formula, space group, system, method, remark, result, experimental value
Au3Cu7, C2/m, "(100) surface, 13.3 Å film", HSEsol, doubtful: it includes the strain energy of another functional's geometry, E_surf 1.5 J/m2, -
Sc6OsTe2, P-62m, "I_Te defect, site fraction 1/6", HSE12s, -, density of states within about 0.4 eV of the Fermi energy 0.695 states/eV per atom, -
Sr3Mg3In8, Immm, -, r²SCAN, -, density of states within about 0.4 eV of the Fermi energy 0.326 states/eV per atom, -
ScRuPtSn(100), I-4m2, 6.4 Å slab, HISS, doubtful: it includes the strain energy of another functional's geometry, E_surf 1.9 J/m2, -
Ir3ZnGa2, P4/mmm, -, PBEsol, without LO-TO splitting, highest phonon wavenumber at q = 0 (without LO–TO splitting) 257 1/cm, -
Sc3BPb, R-3m, "Al_Pb defect, site fraction 1/7", HSE06, doubtful: it includes the strain energy of another functional's geometry, ΔE_sub 1.1 eV, -
PdCuTe4, P2/m, "neutral H_i defect, supercell size: 24 atoms, reference: pure elements", optB88-vdW, doubtful: it includes the strain energy of another functional's geometry, formation energy 0.7 eV, -
Rh2Au3Zn4, P-3m1, "(10-10) surface, 11.1 Å film", r²SCAN+SOC, doubtful: it includes the strain energy of another functional's geometry, E_surf 1.6 J/m2, -
CoPdP(100), P4/nmm, 8.9 Å slab, r²SCAN+rVV10, -, density of states within about 0.2 eV of the Fermi energy 0.503 states/eV per atom, -
Zn2Si3O8, C2/m, -, r²SCANh, -, computed maximum gap around the Fermi energy 5.080 eV; computed HOMO-LUMO energy gap ΔEHL 5.080 eV, -
Pb3O4, Pbam, "Pd substituting for Pb (site 1 of 2), 1 in 12", LDA, -, computed maximum gap around the Fermi energy 0.768 eV; computed HOMO-LUMO energy gap ΔEHL 0.768 eV, "undoped Pb3O4 (red lead, P42/mbc): band gap = 2.14 eV"
ordered TiCl1.5I1.5, Amm2, -, rVV10, "doubtful: the moment doesn't fit the electron count, so bands are partly filled on this k-mesh", density of states within about 0.4 eV of the Fermi energy 0.890 states/eV per atom; spin polarization ratio near the Fermi energy 11.57 %; max. atomic spin moment ms 0.088 Bohr magnetons, -
Hg3S2Se, Cc, "(010) surface, 19.0 Å film", PBEsol, -, E_surf 0.2 J/m2, -
RuB, P-6m2, -, r²SCAN, -, mean atomic volume 10 A^3/atom, -
Ca4AuAgN2(010), Amm2, 5.3 Å slab, HISS, doubtful: it includes the strain energy of another functional's geometry, E_surf 1.3 J/m2, -
Y2PtN2, I4/mmm, -, r²SCAN, -, a 3.441 Å; c-axis length 12.69 Å, -